BaSrF2Cl2 in Imma, +1% strain applied along the [010] axis by PBE+D3(BJ) -> directionally averaged hole effective mass (harmonic mean) 1.480 m_0, strain-induced change in total energy 0.370 meV atom⁻¹, uniaxial stress σ (positive in tension) 0.539 GPa